Calculated properties

TiW2HfO8 in Cmmm, on the lattice of HfZr2TiO8 | r²SCAN | near-Fermi-level density of states (DOS, window half-width ≈ 0.4 eV) 0.485 states/eV per atom
TaRb2F4 in I4/mmm, on the lattice of Rb2VF4 | HSE | near-Fermi-level density of states (DOS, window half-width ≈ 0.4 eV) 0.497 states/eV per atom
PbAg2SeTe2 in Cmc21 | GGA-PBEsol | near-Fermi-level density of states (DOS, window half-width ≈ 0.4 eV) 0.597 states/eV per atom
BaSrAu4Ag2Zn4 in C2/m, at 1.5 GPa | vdW-DF-cx | near-Fermi-level density of states (DOS, window half-width ≈ 0.4 eV) 0.365 states/eV per atom
NbTiSi4C6 in Pmm2 | DFT-LDA | near-Fermi-level density of states (DOS, window half-width ≈ 0.4 eV) 0.219 states/eV per atom
Ta3W6Nb2Mo in Immm | GGA-PBEsol | near-Fermi-level density of states (DOS, window half-width ≈ 0.4 eV) 0.583 states/eV per atom | VRH shear modulus G 104.1 GPa | VRH-averaged elastic modulus E 276.3 GPa | frequency of the highest optical mode at Γ in the computed cell 260.3 cm⁻¹ | mixing energy relative to TaW2Mo and TaW2Nb in the Immm structure -5.573 meV atom⁻¹ | Voigt-Reuss-Hill Poisson ratio ν_VRH 0.327
Mo2Ti2Se5Te3 in P3m1 | vdW-DF3-opt1 | near-Fermi-level density of states (DOS, window half-width ≈ 0.4 eV) 0.436 states/eV per atom
Al6InSb3As4 in C2/m | AM05 | near-Fermi-level density of states (DOS, window half-width ≈ 0.4 eV) 0.380 states/eV per atom
Y5N in C2/m | vdW-DF3-opt2 | near-Fermi-level density of states (DOS, window half-width ≈ 0.4 eV) 1.085 states/eV per atom
HfSi2GeS8 in Cmm2 | SCAN | near-Fermi-level density of states (DOS, window half-width ≈ 0.4 eV) 0.149 states/eV per atom
Zn2ZrHf3N2 in Cm | r²SCAN | near-Fermi-level density of states (DOS, window half-width ≈ 0.4 eV) 0.380 states/eV per atom | frequency of the highest optical mode at Γ in the computed cell 547.6 cm⁻¹ | mixing energy relative to Hf2ZnN and Zr2ZnN in the R-3m structure -4.465 meV atom⁻¹
Al4Ga2N3As3 in Pmm2 | revTPSS | near-Fermi-level density of states (DOS, window half-width ≈ 0.4 eV) 0.072 states/eV per atom
Bi2Au6In3Sb in P1 | r²SCAN | near-Fermi-level density of states (DOS, window half-width ≈ 0.4 eV) 0.366 states/eV per atom | frequency of the highest optical mode at Γ in the computed cell 130.2 cm⁻¹
RhPd3Ti4La2 in Amm2 | GGA-PBEsol (remark: doubtful: it relaxed to a cell whose proportions differ from the given one's by over 8%) | near-Fermi-level density of states (DOS, window half-width ≈ 0.4 eV) 0.935 states/eV per atom | VRH shear modulus G 33.57 GPa | VRH-averaged elastic modulus E 91.62 GPa | frequency of the highest optical mode at Γ in the computed cell 301.4 cm⁻¹ | mixing energy relative to LaTi2Rh2 and LaTi2Pd2 in the I4/mmm structure -12.21 meV atom⁻¹ | Voigt-Reuss-Hill Poisson ratio ν_VRH 0.365
VWN2 in P-62m | DFT-LDA | near-Fermi-level density of states (DOS, window half-width ≈ 0.4 eV) 0.464 states/eV per atom
In6AuCu2Pd3 in R-3 | r²SCAN | near-Fermi-level density of states (DOS, window half-width ≈ 0.4 eV) 0.405 states/eV per atom | frequency of the highest optical mode at Γ in the computed cell 211.9 cm⁻¹ | mixing energy relative to PdAuIn2 and PdCuIn2 in the P-3m1 structure 8.219 meV atom⁻¹